Computed values

## *CH2C(CH2)NCHC → *CH2C(CH2)N + *CHC on the Si-terminated (111) facet of NiSi2
optB88-vdW//rev-vdW-DF2 results
remark: not checked against measurements
ΔE_rxn (species adsorbed separately): 0.41 eV

## the reaction Mo(CO)(NO)* → Mo(NO)* + CO* on Mo(111)
rev-vdW-DF2 results
remark: this method puts whole depositions too far uphill
ΔE_rxn (species adsorbed separately): 0.19 eV

## elementary step BCl3* + * → BCl2* + Cl* on W(110)
r²SCAN+rVV10//rev-vdW-DF2 results
remark: not checked against measurements
ΔE_rxn (species adsorbed separately): -1.05 eV

## amorphous TiO2 with 4.1 OH per nm², reaction [C2H3O2]* + Hf(NMe2)4 → NMe2* + [C2H3O2]Hf(NMe2)3* (Hf(NMe2)4 = tetrakis(dimethylamido)hafnium) at a full inhibitor layer of acetic acid (bound by AcOH + OH* → C2H3O2* + H2O; 4.1 per nm²), 1.46 nm² cell
optB88-vdW//r²SCAN+rVV10 results
remark: not checked against measurements; in the adsorbed product the ligand only bridges to the surface; one patch of a glass that a learned potential made
reaction energy before product desorption, relative to the separated reactants: -0.89 eV

## the reaction OH* → H* + O* on Ir(111) precovered with 9.7 O per nm², 1.03 nm² cell
RPBE//rev-vdW-DF2 results
remark: not checked against measurements; the layer rearranges into a higher form than its reference, and a lower one may exist; the search may have missed a lower arrangement of the layer
ΔE_rxn (species adsorbed separately): 1.11 eV

## clean TiN(100) surface, reaction SiMe(NMe2)3 → C7H20N3Si* + H* (by C-H scission, on the surface's metal atoms; SiMe(NMe2)3 = tris(dimethylamino)(methyl)silane), surface cell area 1.16 nm²
r²SCAN+rVV10 results
remark: not checked against measurements
reaction energy before product desorption, relative to the separated reactants: -0.93 eV

## Si(100)-(2×1):H with one H per dimer atom, reaction hexyne → C6H10* (in which the surface's Si-Si bond parts; hexyne = 3-hexyne), surface cell area 1.18 nm²
HSE06-D3(BJ)//r²SCAN+rVV10 results
remark: not checked against measurements
reaction energy before product desorption, relative to the separated reactants: -1.97 eV

## the reaction MoO(NH3)Cl2* → MoO(NH3)Cl* + Cl* on Mo/N-terminated β-Mo2N(001)
RPBE//rev-vdW-DF2 results
remark: this method puts whole depositions too far uphill
ΔE_rxn (species adsorbed separately): -0.31 eV

## reaction Cu(dmap)2* + H* → Cu(dmap)* + Hdmap* on Cu(111), Hdmap: 1-dimethylamino-2-propanol, dmap: 1-dimethylamino-2-propoxide
r²SCAN+rVV10//rev-vdW-DF2 results
remark: this method puts whole depositions too far uphill
ΔE_rxn (species adsorbed separately): -0.10 eV

## SiF2(CH3)2* → SiF2CH3* + CH3* on Ru(0001)
rev-vdW-DF2 results
remark: not checked against measurements
ΔE_rxn (species adsorbed separately): -0.82 eV

## conversion of the ring species cyclo[CH2CH2CH2CH2CH2]* to cyclo[CH2CH2CH2CH2CH]* with release of H* onto Al/Rh-terminated RhAl(110)
RPBE//rev-vdW-DF2 results
remark: not checked against measurements
ΔE_rxn (species adsorbed separately): 0.69 eV

## H-covered Ge(001)-2×1, reaction H* + H* → H2(g) (recombinative desorption; both atoms leave one Ge atom) with both atoms from the first of two neighbouring top atoms that aren't dimerised (GeH-H and GeH-H), 2.56 nm² cell
r²SCAN+rVV10 results
remark: not checked against measurements
overall reaction energy, products separated: 0.91 eV
ΔE_rxn (adsorbed products, before desorption): 1.02 eV

## elementary step SiH2OC(CH3)(CHC(CH3)(O))* → SiHOC(CH3)(CHC(CH3)(O))* + H* over the Co/Si-terminated CoSi2(110) slab
optB88-vdW//rev-vdW-DF2 results
remark: not checked against measurements
ΔE_rxn (species adsorbed separately): 0.13 eV

## OH-terminated amorphous SiO2 (4.1 OH nm⁻²), reaction O-H* + MoO2Cl2 → O-MoO2Cl* + HCl at a full inhibitor layer of (3-aminopropyl)triethoxysilane (bound by APTES + H* → SiC7H18NO2* + C2H6O; 1.4 per nm²), surface cell area 1.45 nm²
r²SCAN+rVV10 results
remark: not checked against measurements; one patch of a glass that a learned potential made; the separated products may be too high; the slab has a lower form
E(separated products) − E(separated reactants): -0.09 eV

## CH3N(C)CH* → CH3NC* + CH* on Rh(111)
r²SCAN+rVV10//rev-vdW-DF2 results
remark: not checked against measurements; the slab's lower magnetic state isn't used
ΔE_rxn (species adsorbed separately): -0.86 eV

## the reaction SiCl* → Cl* + Si* on Si-terminated TaSi2(10-12)
rev-vdW-DF2 results
remark: not checked against measurements
ΔE_rxn (species adsorbed separately): -0.10 eV

## a-SiCN:H (21 at.% H, Si46N32C26H28), reaction Si-H + H2O → Si-OH + H2 of one molecule with one Si-H bond, mean value for 3 representative bonds
PBE0-D3(BJ) on r²SCAN+rVV10 geometries results
remark: the same calculation in r2SCAN+rVV10 missed its lab check on reaction energies; the glass is a bond-switching model; this glass's gap and easiest reactions may be those of defects; many such bonds gave no path
ΔE_r (free gas + empty glass → reacted glass + free gaseous byproduct, < 0 if favorable): -0.74 eV

## reaction Mo((CH3)3CN)(N(CH3)2)* → Mo(N(CH3)2)* + (CH3)3CN* on Si-terminated tetragonal MoSi2(112)
r²SCAN+rVV10//rev-vdW-DF2 results
remark: this method puts whole depositions too far uphill
ΔE_rxn (species adsorbed separately): 0.13 eV

## native oxide of tungsten, modeled as amorphous WO3 with 4.1 OH per nm², reaction [C2H3O2]* + HfCl4 → Cl* + [C2H3O2]HfCl3 at a full inhibitor layer of acetic acid (bound by AcOH + OH* → C2H3O2* + H2O; 3.4 per nm²), less one molecule per cell,, surface cell area 1.46 nm²
r²SCAN+rVV10 results
remark: not checked against measurements; one patch of a glass that a learned potential made
E(separated products) − E(separated reactants): -0.22 eV

## amorphous Si2N2O (1.7 NH2/nm², 3.4 OH/nm², 3.4 NH/nm²), reaction O-H* + PH2(tBu) → O-PH(tBu)* + H2 (PH2(tBu) = (tert-butyl)phosphine), surface cell area 1.18 nm²
optB88-vdW//r²SCAN+rVV10 results
remark: not checked against measurements; its edge-sharing tetrahedra may be unusually reactive; one patch of a glass that a learned potential made; the slab has a lower form
E(separated products) − E(separated reactants): -0.53 eV

## bond-breaking step that turns adsorbed Hf(NH)Br into adsorbed HfNBr plus hydrogen adatom on Hf/N-terminated HfN(100)
rev-vdW-DF2 results
remark: this method puts whole depositions too far uphill; the program warned about an electronic state
ΔE_rxn (species adsorbed separately): 0.49 eV

## reaction SiCl3N(CH3)2* → N(CH3)2* + SiCl3* on Si-terminated PtSi(011) (axes b < a < c)
optB88-vdW//rev-vdW-DF2 results
remark: not checked against measurements
ΔE_rxn (species adsorbed separately): -1.03 eV

## phosphosilicate glass with one P to eight Si (modelled as Si32P4O74), reaction P-O + HF → P-F + H-O of one molecule with one P-O bond, mean over 3 typical bonds
r²SCAN on r²SCAN+rVV10 geometries results
remark: the same calculation in r2SCAN+rVV10 missed its lab check on reaction energies; the glass is a bond-switching model
reaction energy relative to the gas-phase molecule and the pristine glass (negative = exothermic): -0.01 eV

## elementary step CCHCHCHCO* + * → CCHCCHCO* + H* on Co(0001)
r²SCAN+rVV10//rev-vdW-DF2 results
remark: not checked against measurements; its magnetic state may differ from rev-vdW-DF2's
ΔE_rxn (species adsorbed separately): 0.15 eV